monoclinic Cu2InSeS2(010) surface in Cc, CuS-terminated, with CuS beneath by r2SCAN meta-GGA -> work function 5.7 eV
hexagonal Sc5Ga3(10-10) surface in P63/mcm, Sc-terminated, with Sc and Ga beneath by r2SCAN meta-GGA -> work function 3.2 eV
tetragonal LaCr2Si2C(001) surface in P4/mmm, terminated by half a plane of La, with Si beneath by r2SCAN meta-GGA -> work function 2.2 eV
Ta6Fe7 mu phase(10-11) surface, Ta-terminated, with Fe beneath by r2SCAN meta-GGA -> work function 4.3 eV
orthorhombic LaPtGa(100) surface in Pnma, La-terminated, with Ga beneath by r2SCAN meta-GGA -> work function 2.4 eV
orthorhombic LaFe2AsN(001) surface in Cmcm, Fe-terminated, with N beneath by r2SCAN meta-GGA -> work function 4.2 eV
EuPd2Si2 in I4/mmm, (001) surface, ending in half a plane of Eu over Si by r2SCAN meta-GGA -> work function 2.3 eV
Ta12NbO33 in C2, (110) surface, ending in half a plane of O over O by r2SCAN meta-GGA -> work function 6.6 eV
triclinic C8H8NO9Pr(1-10) surface in P-1, terminated by half a plane of H, with C, H, HO, 2 H, CO, C and CHO3 beneath by r2SCAN+rVV10 -> work function 2.7 eV
tetragonal Zr6Pb2O(001) surface in P4/mnc, Zr2Pb2-terminated, with Zr4O beneath by r2SCAN meta-GGA -> work function 3.7 eV
tetragonal SrCu9Sn4(001) surface in I4/mcm, Sr-terminated, with 2 Cu beneath by r2SCAN meta-GGA -> work function 2.6 eV
tetragonal DyB2C2(100) surface in P4/mbm, B-terminated, with C beneath by r2SCAN meta-GGA -> work function 5.9 eV
hexagonal LaPd2Ga3(10-11) surface in P6/mmm, terminated by half a plane of Ga, with Pd beneath by r2SCAN meta-GGA -> work function 4.1 eV
tetragonal Ca5Mg4Rh4(100) surface in I4/m, terminated by half a plane of Ca, with Rh beneath by r2SCAN meta-GGA -> work function 3.1 eV
Pr5GeSi2 in I4/mcm, (110) surface, ending in 2 Pr over Pr2Ge2 by r2SCAN meta-GGA -> work function 2.8 eV
tetragonal Sc5NiZn4(001) surface in P4/mmm, Sc-terminated, with Ni beneath by r2SCAN meta-GGA -> work function 3.2 eV
A15 Cr3Ge(211) surface, Cr-terminated, with CrGe beneath by r2SCAN meta-GGA -> work function 4.0 eV
orthorhombic MoRu6Al5(100) surface in Immm, MoRu6Al5-terminated, with MoRu6Al5 beneath by r2SCAN meta-GGA -> work function 4.8 eV
Y2Mg17 in R-3m, (0001) surface, ending in Y2Mg6 over Mg by r2SCAN meta-GGA -> work function 3.9 eV
Au in Im-3m, (211) surface, ending in half a plane of Au over Au by r2SCAN meta-GGA -> work function 5.1 eV [experiment: Au (Fm-3m): work function = 5 eV]
cubic CoPt7(111) surface in Fm-3m, terminated by 4 Pt, with CoPt3 beneath by r2SCAN meta-GGA -> work function 5.6 eV
rhombohedral Ba2NiRh(0001) surface in R3m, Ba-terminated, with NiRh beneath by r2SCAN+rVV10 -> work function 2.6 eV
tetragonal NpAu2Si2(103) surface in I4/mmm, Au-terminated, with Si beneath by r2SCAN meta-GGA -> work function 4.2 eV
CsCl-type HoRh(111) surface, Rh-terminated, with Ho beneath by r2SCAN meta-GGA -> work function 3.9 eV